DFT results

At the DFT-r2SCAN level, the (100) surface of LiLaV2O6 in Cmmm shows an E_surf of 1.08 J m-2.
According to DFT-r2SCAN, PtTe in P42/mmc has a net spin moment of 0.00 μ_B/atom.
At the DFT-HSE06 level, orthorhombic Cu2Mn6MgBa3As6Te2 in Imm2 shows a calculated energy gap of 0.53 eV.
According to DFT-r2SCAN, trigonal Ga2Fe9Mg in P-3m1 has a calculated energy gap of 0.00 eV.
According to DFT-r2SCAN, hexagonal ZnCr2N in P63/mmc has an incompressibility of 134 GPa.
At the r2SCAN+rVV10 level, orthorhombic SnGd2O4 in Immm shows a formation energy from the elements of -2.96 eV/atom.
At the r2SCAN+U level, triclinic Cr2PbBaO5 in P1 shows a mean atomic volume of 15.0 Å³ per atom.
According to DFT-r2SCAN, Pd3Si in I-4 has a modulus of elasticity in shear of 34 GPa and an elastic modulus of 97 GPa.
At the DFT-r2SCAN level, monoclinic ZrNi2S4 in Cm shows a crystal density of 4.57 g/cc, a decomposition energy ΔEd (compound minus competing phases) of 73 meV per atom and a crystal binding energy relative to isolated atoms of 4.79 eV/atom.
According to DFT-r2SCAN, TiSn2 in Fddd has a mean atomic volume of 22.4 Å³ per atom.
At the DFT-r2SCAN level, cubic Ba2GeO3 in P213 shows a calculated energy gap of 2.74 eV.
According to DFT-r2SCAN, orthorhombic MoZn2BaN4 in Pmn21 has a crystal density of 5.96 g/cc and a crystal binding energy relative to isolated atoms of 4.27 eV/atom.
At the DFT-r2SCAN level, triclinic TaMg2O4 in P1 (without spin polarization) shows a formation energy from the elements of -2.91 eV/atom.
At the DFT-r2SCAN level, monoclinic Ti2HfN4 in P2/c shows a net spin moment of 0.00 μ_B/atom.
At the r2SCAN+rVV10 level, orthorhombic MoY2O7 in P21212 shows a mean atomic volume of 13.2 Å³ per atom.
At the DFT-r2SCAN level, rhombohedral Ir4ScBi3O14 in R-3m shows a modulus of elasticity in shear of 95.7 GPa and an elastic modulus of 249 GPa.
According to r2SCAN+U, cubic AlCu4LiO8 in F-43m has a crystal density of 5.12 g/cc and a decomposition energy ΔEd (compound minus competing phases) of 96 meV per atom.
At the DFT-r2SCAN level, rhombohedral Ga3LaO6 in R3 shows a mean atomic volume of 13.6 Å³ per atom.
According to DFT-r2SCAN, monoclinic VY2LiN4 in C2 (without spin polarization) has a crystal density of 4.82 g/cc and a crystal binding energy relative to isolated atoms of 5.54 eV/atom.
According to r2SCAN+U+rVV10, triclinic FeCoHoCl7 in P-1 has a crystal density of 3.38 g/cc and a decomposition energy ΔEd (compound minus competing phases) of 20 meV per atom.
According to DFT-r2SCAN, rhombohedral AlFe7(10-11) surface in R-3m has an E_surf of 2.12 J m-2.
According to DFT-r2SCAN, tetragonal Mn4HfP2 in P42/mnm has a calculated energy gap of 0.00 eV.
At the r2SCAN+rVV10 level, orthorhombic NbAgSiS4 in Amm2 shows a crystal density of 4.27 g/cc, a decomposition energy ΔEd (compound minus competing phases) of 43 meV per atom, a crystal binding energy relative to isolated atoms of 4.69 eV/atom and a total density of states (TDOS) at EF of 0.07 per eV per atom.
According to DFT-r2SCAN, monoclinic Ni2NbHf in Pm has a mean atomic volume of 14.7 Å³ per atom.
At the r2SCAN+rVV10 level, rhombohedral YBO3 in R-3c shows a modulus of elasticity in shear of 59 GPa and an elastic modulus of 157 GPa.
At the DFT-r2SCAN level, Fe7Co3Al10 in P2/m shows a modulus of elasticity in shear of 100 GPa and an elastic modulus of 244 GPa.
According to DFT-r2SCAN, hexagonal Fe2ThGeC in P63/mmc has a modulus of elasticity in shear of 48 GPa and an elastic modulus of 128 GPa.
According to DFT-HSE06, monoclinic Mo2O5 in C2/c has a mean atomic volume of 15.0 Å³ per atom.
According to DFT-r2SCAN, Zr2N in P-1 (no spin) has a formation energy from the elements of -1.33 eV/atom.
At the DFT-r2SCAN level, rhombohedral Fe3MnSi4 in R3 shows a modulus of elasticity in shear of 115 GPa and an elastic modulus of 292 GPa.
At the r2SCAN+U level, CuCdO2 in C2/m shows a formation energy from the elements of -1.02 eV/atom.
At the DFT-r2SCAN level, monoclinic GaBiO3(31-1) surface in C2/c shows an E_surf of 0.89 J m-2.